Calculated properties

bare (0001) face of ruthenium, reaction RuO4 → RuO4* (between the inhibitors) at a full inhibitor layer of butanal (bound by butanal → C4H7O* + ½ H2; 3.8 per nm²), 1.57 nm² surface unit cell; rev-vdW-DF2//r2SCAN+rVV10 (remark: not checked against measurements; the inhibitors move aside, over an unknown barrier; the top may be a constrained point on the way into the layer); ΔE‡ relative to the separated reactants: -0.26 eV
C in place of one W atom 1.2 Å below the Si-terminated tetragonal WSi2(112) surface, C relaxes off the site; rev-vdW-DF2 (remark: this method missed its lab check on pure metals; a host atom moved far off its site; metastable, as a structure with a displaced host atom lies lower); C-on-W formation energy E_form (chemical potentials: gas-phase CH4 − 2 H2 for C, elemental solid for W): 4.53 eV
CoAl (space group Pm-3m), O trapped at a vacancy of Al, O next to 1 Co and 4 Al, one Co atom moved from its own site to a site of Al, including the vacancy's formation, O taken from H2O with release of H2, removed Al referred to the pure element; DFT (r2SCAN) (remark: not checked against measurements; run without spin, though r2SCAN would give the crystal moments; run without spin, though it lies lower with spin); solution energy E_sol excluding zero-point energy: 3.96 eV; ZPE-corrected solution energy: 3.74 eV
otherwise H-covered Si0.5Ge0.5(001)-2×1, strained to the lattice of Si (−2.0%), reaction SiHCl3(g) → SiHCl2* + Cl* (dissociative adsorption) at the two atoms of one dimer (bare Ge and bare Ge), 2.36 nm² cell; r2SCAN+rVV10 (remark: not checked against measurements; one random arrangement of the alloy); adsorption energy before reaction, E(adsorbed) − E(separated): -0.44 eV; E(product) − E(separated reactants): -1.62 eV
Si(GeH3)F2-GeH3 dissolved in water, reactant, before attack at the bond written as a dash; B3LYP-D4/C-PCM; Si–Ge distance to the leaving group: 2.396 angstrom
gold (space group Fm-3m), shear displacement of 1/6[11-2] across the (111) slip plane, biaxially compressed by 2% in the plane; RPBE on r2SCAN geometries (remark: not checked against measurements); unstable stacking fault energy γ_usf with relaxation only normal to the slip plane: 34.0 mJ/m²; generalised stacking fault energy at complete slip, with relaxation restricted to the normal direction: 8.2 mJ/m²
Ce-doped polar orthorhombic Hf0.5Zr0.5O2 (Pca2₁) with Ce on 6.25% of cation sites, (001) film, +2% biaxial strain, Hf15Zr15Ce2O64 SQS cell, homogeneous polarization switching via Pbcm with O crossing the cation planes; HSE06 on r2SCAN+rVV10 geometries; theoretical energy gap (at the transition state): 3.60 eV
gas-phase dissociation Ti(NH2)2(NMe2)2⁺ → Ti(NH2)2(NMe2)⁺ + NMe2; ωB97M-V//ωB97X-D3(BJ) (remark: not checked against measurements); dissociation energy at 0 K: 2.27 eV